Calculated properties

Calculations on the Fm3̄m TmN(100)/P4₂/mmc PtS(101) heterojunction with r²SCAN+rVV10 with HSE06 band edges (remark: 4f levels left out) yield a valence offset (film less substrate) of 0.29 eV and a conduction offset (film less substrate) of -0.34 eV. With r²SCAN with HSE06 band edges, we obtain for TiAl in contact with diamond(110) (remark: this method failed its lab check) an electron barrier of 4.33 eV and a hole barrier of 0.97 eV. With a dielectric-dependent hybrid with spin–orbit coupling, we obtain for the PbZr₀.₇₅Ti₀.₂₅O₃–YSc₀.₇₅Lu₀.₂₅O₃ heterointerface, strained to CaZr₀.₂₅Hf₀.₇₅O₃ (001) a hole barrier from the first layer into the second of 0.682 eV, a calculated first layer's gap of 2.930 eV and a calculated second layer's gap of 6.456 eV. With r²SCAN+rVV10, we obtain for Pm3̄m LaCd(111) on P4₁2₁2 Ti₅Si₄(001) a work of separation of 2.48 J/m², a shortest distance across of 2.58 Å and a contact potential of -1.91 eV. Calculations on crystalline Ru3Pt on amorphous ZrO2 with 7 O/nm² between them with DFT (r2SCAN) (remark: a learned potential made the glass; this method failed its lab check) yield an effective work function of 5.849 eV. With r²SCAN+rVV10, we obtain for P3₂21 SiO₂(101̄0) on Fm3̄m Pt(111) (remark: an idealized interface; this method failed its lab check) an inverse interface capacitance with relaxed ions of -2.5 m²/F and an added equivalent oxide thickness with relaxed ions of -0.9 Å. Calculations on ScZn in contact with Si(110) with r²SCAN with HSE06 band edges (remark: this method failed its lab check) yield an electron barrier of 0.17 eV and a hole barrier of 0.95 eV. Calculations on the Cmce Bi₂TeO₆(010)/I4/mmm Sr₂ZnN₂(001) heterojunction with r²SCAN+rVV10 with HSE06 band edges yield a valence offset (film less substrate) of -2.11 eV and a conduction offset (film less substrate) of -0.77 eV. With r²SCAN+rVV10, we obtain for P63/mmc BN(0001) on Im-3m Fe(110) (remark: this method missed its lab check) an electronic permittivity of the film along the normal of 2.73. With r²SCAN+rVV10 with HSE06 band edges, we obtain for the P2₁/c ZrO₂(111̄)/I4̄2m Ag₂BaGeS₄(001) heterojunction a valence offset (film less substrate) of -2.42 eV and a conduction offset (film less substrate) of 1.16 eV. Calculations on Si→Bi substitution at the TiSi(101)/Si(001) junction interface (2D concentration of 0.84×10¹⁴ atoms per cm²) with DFT (r2SCAN) (remark: a nearly equal site gives another shift; an idealized interface; this method failed its lab check) yield a segregation energy (from the interior of Si) of -0.83 eV, a segregation energy (from the interior of TiSi) of -2.22 eV and a shift of the electron barrier (doped less clean) of -0.16 eV. With r²SCAN with hybrid band edges, we obtain for amorphous Hf0.7Sr0.3O1.03N0.44 on GaN (remark: a learned potential made the glass) a hole barrier of -0.444 eV. Calculations on P4₂/mnm NiF₂(110) on F4̄3m ZnS(110) with r²SCAN+rVV10 yield a work of separation of 0.41 J/m², a shortest distance across of 2.10 Å and an interface dipole of 0.20 eV. With r²SCAN+rVV10, we obtain for Fm3̄m SrF₂(110) on Fm3̄m Pt(110) (remark: this method missed its lab check) a static permittivity of the film along the normal of 6.41. With r²SCAN+rVV10, we obtain for Fm3̄m Th(111) on P6₃/mmc Ho(0001) a work of separation of 2.48 J/m², a shortest distance across of 3.53 Å and a contact potential of 0.22 eV. Calculations on Ni(111) on V2O5(001) (shcherbinaite structure) with r²SCAN+rVV10 yield a spacing of 1.23 Å.